[r2SCAN] ordered Ti2Ga2.5Al0.5 [P4/m]: C11 = 212 GPa, C12 = 63.4 GPa, C13 = 81.1 GPa, C33 = 206 GPa, C44 = 108 GPa, C66 = 68.6 GPa